When the V(Ir)^× defect (next to 5 Ir and 7 Rh) in Ir2Rh3 (space group P-1) (Rh-rich environment, 30 atoms per supercell) is calculated with DFT (r2SCAN), the defect formation energy is 1.7 eV. We ran r²SCAN+SOC on the V(S)^× defect (site 2 of 2) in La5AgS8 (space group I-4) (28-atom cell, chemical potentials of the pure elements) and found that its defect formation energy is 3.6 eV. When the V(Sr)^× defect in SrCa2TeO6 (space group R-3) (40-atom cell, chemical potentials of the pure elements) is calculated with r²SCAN+D3(BJ), the defect formation energy is 9.0 eV. We ran PET-OMat-S (machine-learned potential) on the Ga(Al)^× defect in ordered Ga0.75Al0.25N (space group Pmm2) (32-atom cell, chemical potentials of the pure elements) and found that its defect formation energy is 1.9 eV. We ran rev-vdW-DF2 on the Ga(Rh)^× defect in LiRh4GaO8 (space group F-43m) (56-atom cell, chemical potentials of the pure elements) (remark: doubtful: it includes the strain energy of another functional's geometry) and found that its defect formation energy is -3.1 eV. We ran DFT (r2SCAN) on the Ga(Sb)^× defect (site 5 of 6) in InGa4AlSb6 (space group Pm) (24-atom cell, chemical potentials of the pure elements) and found that its defect formation energy is 1.3 eV. We ran r²SCAN+rVV10 on a neutral Pd vacancy (11-fold site) in Pd6Sb2P (space group P31m) (27-atom cell, from the pure elements) and found that its defect formation energy is 0.5 eV. We ran r²SCAN+rVV10 on the V(Br)^× defect in MoOBr4 (space group I4) (30-atom cell, chemical potentials of the pure elements) and found that its defect formation energy is 1.4 eV. We ran TM on a neutral Zr-on-Co antisite in ZrNbCo4 (space group F-43m) (24-atom cell, from the pure elements) (remark: doubtful: it includes the strain energy of another functional's geometry) and found that its defect formation energy is 0.7 eV. We ran vdW-DF2 on the V(Sn)^× defect (site 1 of 3) in ordered Sn0.5Ge0.5Te (space group C2) (36-atom cell, chemical potentials of the pure elements) (remark: doubtful: it includes the strain energy of another functional's geometry) and found that its defect formation energy is 0.4 eV. We ran DFT (r2SCAN) on a neutral Ti vacancy (site 2 of 2) in Ti2Co2Cu2GaAl (space group P-4m2) (32-atom cell, from the pure elements) and found that its defect formation energy is 1.3 eV. We ran DFT (PBEsol) on the V(Ag)^× defect (site 1 of 2) in CrAu12Ag3 (space group P4/mmm) (32-atom cell, chemical potentials of the pure elements) and found that its defect formation energy is 0.7 eV. We ran DFT (PBEsol) on the I(Tl)^× defect in a sheet of LaTlI (24-atom cell, chemical potentials of the pure elements) (remark: doubtful) and found that its defect formation energy is 0.5 eV. When the V(Zr)^× defect in HfZrCS (space group R3m) (28-atom cell, chemical potentials of the pure elements) is calculated with DFT (r2SCAN), the defect formation energy is 4.7 eV. We ran DFT (r2SCAN) on the V(Zn)^× defect (next to 4 Te) in Hg3Zn2SeTe4 (space group Imm2) (30-atom cell, chemical potentials of the pure elements) and found that its defect formation energy is 2.3 eV. We ran r²SCAN+SOC on the Ti(Nb)^× defect (site 2 of 3) in Nb3TiC2Ge2 (space group P3m1) (32-atom cell, chemical potentials of the pure elements) (remark: doubtful: it includes the strain energy of another functional's geometry) and found that its defect formation energy is -0.6 eV. When the W(Pt)^× defect (site 2 of 5) in WRhPt14 (space group P4/mmm) (32-atom cell, chemical potentials of the pure elements) is calculated with rMS-RPBEl (remark: doubtful: it includes the strain energy of another functional's geometry), the defect formation energy is -0.3 eV. When the Ti(Au)^× defect (next to 2 Au, 2 Ti and 8 Zn) in TiAu2Zn2 (space group Cmcm) (30-atom cell, chemical potentials of the pure elements) is calculated with DFT (r2SCAN), the defect formation energy is 0.7 eV. When the P(Ga)^× defect (site 1 of 6) in Ga6P4AsSb (space group Pm) (24-atom cell, chemical potentials of the pure elements) is calculated with r²SCAN+D4+SOC (remark: doubtful), the defect formation energy is 2.8 eV. When a neutral Te vacancy in LiCu3TiTe4 (space group P-43m) (36-atom cell, from the pure elements) is calculated with DFT (LDA) (remark: doubtful: it includes the strain energy of another functional's geometry), the defect formation energy is 3.9 eV. When the Pd(Ag)^× defect in ZrPd5Ag2 (space group I4/mmm) (32-atom cell, chemical potentials of the pure elements) is calculated with hybrid DFT (HSE06) (remark: doubtful: it includes the strain energy of another functional's geometry), the defect formation energy is -0.3 eV. When a neutral Ba vacancy (site 2 of 2) in Ba3HfTi2O9 (space group P-3m1) (30-atom cell, from the pure elements) is calculated with DFT (r2SCAN), the defect formation energy is 9.7 eV. When a neutral Ge vacancy (5-fold site) in Sr2MgRh4Ge3 (space group P-4m2) (30-atom cell, from the pure elements) is calculated with MACE-MPA-0 (machine-learned potential), the defect formation energy is 3.1 eV. We ran MS0 on the N(i)^× defect in VSiSb (space group P4/nmm) (24-atom cell, chemical potentials of the pure elements) (remark: doubtful: it includes the strain energy of another functional's geometry) and found that its defect formation energy is 2.1 eV.